DFT results

Crystal; Space group; Case; Theory; Remark; Result
tetragonal Sc₂PtSn intermetallic; P4/mmm, #123; (110) face, 6.9 Å thick layer; r2SCAN; -; electronic DOS in a window of about ±0.2 eV centered on the Fermi energy 0.455 states/eV per atom
monoclinic NbW₂Mo₈ intermetallic; C2/m, #12; (100) face, 11.2 Å thick layer; PBEsol; -; electronic DOS in a window of about ±0.2 eV centered on the Fermi energy 0.791 states/eV per atom
tetragonal CaIrSn₃ intermetallic; I4mm, #107; (100) face, 9.5 Å thick layer; WC; -; electronic DOS in a window of about ±0.2 eV centered on the Fermi energy 0.515 states/eV per atom
orthorhombic Sc₃SiSe₂(001) slab; Immm, #71; 11.5 Å thick layer; r²SCAN+D3(BJ)-ATM+SOC; -; electronic DOS in a window of about ±0.2 eV centered on the Fermi energy 0.419 states/eV per atom
MgLaAu4Zn2; R-3m; (10-10) surface, 6.4 Å film; PBEsol; -; electronic DOS in a window of about ±0.2 eV centered on the Fermi energy 0.473 states/eV per atom
hexagonal InZr₄GeN₂(112̄0) slab; P6̄m2, #187; 4.9 Å thick layer; r2SCAN; -; electronic DOS in a window of about ±0.2 eV centered on the Fermi energy 0.666 states/eV per atom
tetragonal Hf₃Mn₂Ag intermetallic; P4/mmm, #123; -; v2-sregTM; -; electronic DOS in a window of about ±0.2 eV centered on the Fermi energy 0.697 states/eV per atom
tetragonal Sc₅RhGa₄ intermetallic; P4/mmm, #123; (110) face, 4.7 Å thick layer; r2SCAN; doubtful; electronic DOS in a window of about ±0.2 eV centered on the Fermi energy 0.991 states/eV per atom
Sc₃Ru₂Ir intermetallic; -; (101̄0)-oriented film, ≈8-Å-thick layer, film plane {211} in the underlying cubic frame, outermost Ir exchanged for Pt; LDA; -; electronic DOS in a window of about ±0.2 eV centered on the Fermi energy 0.634 states/eV per atom
tetragonal Nb₈Au intermetallic; I4/mmm, #139; (101) face, 6.4 Å thick layer; MS1; -; electronic DOS in a window of about ±0.2 eV centered on the Fermi energy 1.064 states/eV per atom
hexagonal UPtIn intermetallic; P6̄2m, #189; -; r2SCAN; -; "electronic DOS in a window of about ±0.2 eV centered on the Fermi energy 1.141 states/eV per atom; spin polarization around the Fermi energy 62.05 %; largest local magnetic moment (spin contribution) 2.374 μ_B"
hexagonal lanthanum zinc germanide La₂Zn₆Ge₃(101̄0) slab; P6̄2m, #189; 6.6 Å thick layer; LDA; doubtful; electronic DOS in a window of about ±0.2 eV centered on the Fermi energy 0.399 states/eV per atom
hexagonal zirconium nickel germanide ZrNiGe(101̄0) slab; P6₃mc, #186; 10.6 Å thick layer; HSEsol; -; electronic DOS in a window of about ±0.2 eV centered on the Fermi energy 0.273 states/eV per atom
tetragonal IrPt intermetallic; I4₁/amd, #141; (001) face, 7.8 Å thick layer; HSE06; doubtful; electronic DOS in a window of about ±0.2 eV centered on the Fermi energy 0.885 states/eV per atom
Sc₂Pt₂Ga intermetallic; -; (100)-oriented film, ca. 8 Å thick, in the ordered crystal's own setting, outermost Ga sites occupied by Sn; HSE12s+SOC; -; electronic DOS in a window of about ±0.2 eV centered on the Fermi energy 0.419 states/eV per atom
Y2NiAl4Si2; I4/mmm; (101) surface, 8.0 Å film; LDA; doubtful; electronic DOS in a window of about ±0.2 eV centered on the Fermi energy 0.527 states/eV per atom
Au8Zn2Sn; C2/m; (100) surface, 21.2 Å film; r²SCAN+SOC; -; electronic DOS in a window of about ±0.2 eV centered on the Fermi energy 0.272 states/eV per atom
NiAgIn2; Imm2; (100) surface, 8.8 Å film; LDA; -; electronic DOS in a window of about ±0.2 eV centered on the Fermi energy 0.464 states/eV per atom
Cr4N; Fdd2; -; LDA; -; electronic DOS in a window of about ±0.2 eV centered on the Fermi energy 1.069 states/eV per atom
tetragonal ordered Hf₀.₅Zr₀.₅TaSi(100) slab; I4mm, #107; 5.7 Å thick layer; PBEsol; -; electronic DOS in a window of about ±0.2 eV centered on the Fermi energy 1.090 states/eV per atom
orthorhombic Hf₂Zn₂Ga intermetallic; Cmmm, #65; (110) face, 8.0 Å thick layer; r2SCAN; -; electronic DOS in a window of about ±0.2 eV centered on the Fermi energy 0.796 states/eV per atom
tetragonal Zr₂AuAl₂ intermetallic; P4/mbm, #127; (100) face, 9.8 Å thick layer; r²SCAN+SOC; -; electronic DOS in a window of about ±0.2 eV centered on the Fermi energy 0.585 states/eV per atom
trigonal ScAu₂Zn₂Ga intermetallic; P3̄m1, #164; -; PBEsol; -; electronic DOS in a window of about ±0.2 eV centered on the Fermi energy 0.373 states/eV per atom
Ba2As; Fm-3m; (110) surface, 13.6 Å film; PBEsol; -; electronic DOS in a window of about ±0.2 eV centered on the Fermi energy 0.858 states/eV per atom